Calculated properties

| Formula | Symmetry | Method | Result |
|---|---|---|---|
| KPaTiO5 | C2/c | r2SCAN + spin-orbit coupling | valence spin splitting 0.00 meV; valence spin splitting coefficient α 0.00 eV Å; conduction spin splitting 0.00 meV; conduction spin splitting coefficient α 0.00 eV Å |
| O7 Pb3 Ti2 | #139 | r2SCAN + spin-orbit coupling | valence spin splitting 0.00 meV; valence spin splitting coefficient α 0.00 eV Å; conduction spin splitting 0.00 meV; conduction spin splitting coefficient α 0.00 eV Å |
| Ca3Si4 | P63/m | r2SCAN + spin-orbit coupling | valence spin splitting 0.00 meV; valence spin splitting coefficient α 0.00 eV Å; conduction spin splitting 0.00 meV; conduction spin splitting coefficient α 0.00 eV Å |
| MgHgI2 | R-3m | r2SCAN + spin-orbit coupling | valence spin splitting 0.00 meV; valence spin splitting coefficient α 0.00 eV Å; conduction spin splitting 0.00 meV; conduction spin splitting coefficient α 0.00 eV Å |
| Br1 Mg1 O2 Sb1 | #11 | r2SCAN + spin-orbit coupling | valence spin splitting 0.00 meV; valence spin splitting coefficient α 0.00 eV Å; conduction spin splitting 0.00 meV; conduction spin splitting coefficient α 0.00 eV Å |
| Ca2ZrSnO6 | R3 | r2SCAN + spin-orbit coupling | valence spin splitting 1 meV; conduction spin splitting 0.00 meV |
| Co2 Sb2 Sc1 Ta1 | #31 | r2SCAN + spin-orbit coupling | valence spin splitting 0.00 meV; valence spin splitting coefficient α 0.11 eV Å; conduction spin splitting 0.00 meV; conduction spin splitting coefficient α 0.13 eV Å |
| At1 Li1 Mg2 O6 | #146 | r2SCAN + spin-orbit coupling | valence spin splitting 1 meV; conduction spin splitting 0.00 meV |
| BiSbO3 | Pnnm | r2SCAN + spin-orbit coupling | valence spin splitting 0.00 meV; valence spin splitting coefficient α 0.00 eV Å; conduction spin splitting 0.00 meV; conduction spin splitting coefficient α 0.00 eV Å |
| Al1 Au1 Br3 Cl1 | #1 | r2SCAN + spin-orbit coupling | valence spin splitting 13 meV; conduction spin splitting 0.00 meV; conduction spin splitting coefficient α 0.05 eV Å |
| B | Pnnm | r2SCAN + spin-orbit coupling | valence spin splitting 0.00 meV; valence spin splitting coefficient α 0.00 eV Å; conduction spin splitting 0.00 meV; conduction spin splitting coefficient α 0.00 eV Å |
| Bi2 Ga1 K1 Rb2 | #72 | r2SCAN + spin-orbit coupling | valence spin splitting 0.00 meV; valence spin splitting coefficient α 0.00 eV Å; conduction spin splitting 0.00 meV; conduction spin splitting coefficient α 0.00 eV Å |
| Au1 Cs1 Te3 Th1 | #63 | r2SCAN + spin-orbit coupling | valence spin splitting 0.00 meV; valence spin splitting coefficient α 0.00 eV Å; conduction spin splitting 0.00 meV; conduction spin splitting coefficient α 0.00 eV Å |
| Ag2 Ge1 S4 Si1 | #31 | r2SCAN + spin-orbit coupling | valence spin splitting 13 meV; conduction spin splitting 3 meV |
| F6 Li1 Mg1 Sc1 | #102 | r2SCAN + spin-orbit coupling | valence spin splitting 0.00 meV; conduction spin splitting 0.00 meV |
| Ba2 In2 O5 | #121 | r2SCAN + spin-orbit coupling | valence spin splitting 7 meV; valence spin splitting coefficient α 0.10 eV Å; conduction spin splitting 0.00 meV |
| Cl4 K1 Pd1 Rb1 | #47 | r2SCAN + spin-orbit coupling | valence spin splitting 0.00 meV; valence spin splitting coefficient α 0.00 eV Å; conduction spin splitting 0.00 meV; conduction spin splitting coefficient α 0.00 eV Å |
| Ge1 In2 Mg1 N4 | #121 | r2SCAN + spin-orbit coupling | valence spin splitting 0.00 meV; conduction spin splitting 0.00 meV |
| Ca1 O5 Si1 Zr1 | #15 | r2SCAN + spin-orbit coupling | valence spin splitting 0.00 meV; valence spin splitting coefficient α 0.00 eV Å; conduction spin splitting 0.00 meV; conduction spin splitting coefficient α 0.00 eV Å |
| In1 O3 Si1 | #162 | r2SCAN + spin-orbit coupling | valence spin splitting 0.00 meV; valence spin splitting coefficient α 0.00 eV Å; conduction spin splitting 0.00 meV; conduction spin splitting coefficient α 0.00 eV Å |
| F6 Lu1 Rb3 | #12 | r2SCAN + spin-orbit coupling | valence spin splitting 0.00 meV; valence spin splitting coefficient α 0.00 eV Å; conduction spin splitting 0.00 meV; conduction spin splitting coefficient α 0.00 eV Å |
| Ag1 As1 Ca1 O4 | #82 | r2SCAN + spin-orbit coupling | valence spin splitting 3 meV; valence spin splitting coefficient α 0.05 eV Å; conduction spin splitting 0.00 meV |
| Ac1 Li1 O4 Te1 | #11 | r2SCAN + spin-orbit coupling | valence spin splitting 0.00 meV; valence spin splitting coefficient α 0.00 eV Å; conduction spin splitting 0.00 meV; conduction spin splitting coefficient α 0.00 eV Å |
| X1-Lu2SiO5 | - | r2SCAN + spin-orbit coupling | valence spin splitting 0.00 meV; valence spin splitting coefficient α 0.00 eV Å; conduction spin splitting 0.00 meV; conduction spin splitting coefficient α 0.00 eV Å |
| Rb3NaHg2H8 | P-3m1 | r2SCAN + spin-orbit coupling | valence spin splitting 0.00 meV; valence spin splitting coefficient α 0.00 eV Å; conduction spin splitting 0.00 meV; conduction spin splitting coefficient α 0.00 eV Å |
| C13H11BrF3NO4 | P-1 | r2SCAN + spin-orbit coupling | valence spin splitting 0.00 meV; valence spin splitting coefficient α 0.00 eV Å; conduction spin splitting 0.00 meV; conduction spin splitting coefficient α 0.00 eV Å |
| Ce1 Cu1 K1 Te3 | #63 | r2SCAN + spin-orbit coupling | valence spin splitting 0.00 meV; valence spin splitting coefficient α 0.00 eV Å; conduction spin splitting 0.00 meV; conduction spin splitting coefficient α 0.00 eV Å |
| Ac1 Cs1 O2 | #194 | r2SCAN + spin-orbit coupling | valence spin splitting 0.00 meV; valence spin splitting coefficient α 0.00 eV Å; conduction spin splitting 0.00 meV; conduction spin splitting coefficient α 0.00 eV Å |
| C18H17FN2O | #2 | r2SCAN + spin-orbit coupling | valence spin splitting 0.00 meV; valence spin splitting coefficient α 0.00 eV Å; conduction spin splitting 0.00 meV; conduction spin splitting coefficient α 0.00 eV Å |
| Ag1 K1 O8 Re2 | #12 | r2SCAN + spin-orbit coupling | valence spin splitting 0.00 meV; valence spin splitting coefficient α 0.00 eV Å; conduction spin splitting 0.00 meV; conduction spin splitting coefficient α 0.00 eV Å |
| C2 O6 Rb1 Sc1 | #15 | r2SCAN + spin-orbit coupling | valence spin splitting 0.00 meV; valence spin splitting coefficient α 0.00 eV Å; conduction spin splitting 0.00 meV; conduction spin splitting coefficient α 0.00 eV Å |
| Ge2 Na4 Se6 Sr1 | #5 | r2SCAN + spin-orbit coupling | valence spin splitting 12 meV; conduction spin splitting 2 meV |